First-principles data

LuSc3N2O3 in #8 by DFT-HSE06 (remark: doubtful: it includes the strain energy of another functional's geometry) -> enthalpy of mixing ΔH_mix from the C2/m end members Lu4N2O3 and Sc4N2O3 13.38 meV atom⁻¹
MgCdZn2Te3S in #8 by DFT-PBEsol (remark: doubtful) -> mean electronic dielectric constant ε∞ 7.652, orientationally averaged refractive index in the long-wavelength limit 2.766
Li2BaZrO4 in #121 by MACE-MPA-0 (machine-learned potential) -> cell volume per atom 15 Å³ per atom
WV2 in #227 by DFT-HSE06 -> νH 0.325, longitudinal wave velocity of the polycrystalline aggregate 5.935 km/s, polycrystalline shear wave velocity 3.025 km/s, elastic Debye temperature θD 419.9 K
B20 PtAl in P213 by r2SCAN-L -> D(E) averaged from about 0.2 eV below to about 0.2 eV above EF 0.234 states/eV per atom
Y2MoAl3 in #166 by DFT-r2SCAN -> D(E) averaged from about 0.2 eV below to about 0.2 eV above EF 0.732 states/eV per atom, direction-averaged ωp 3.395 eV, free-carrier plasma energy in the ab plane 3.303 eV, Drude ħω_p (c-axis component) 3.572 eV, direction-averaged ρλ 16.51 10⁻¹⁶ Ω m², ρλ perpendicular to the c-axis 17.50 10⁻¹⁶ Ω m²
TaMnCrS6 in Cm by DFT-r2SCAN -> net magnetization 0.7 μB per atom
Nb4Al3 in #191 by DFT (LDA) -> D(E) averaged from about 0.2 eV below to about 0.2 eV above EF 0.931 states/eV per atom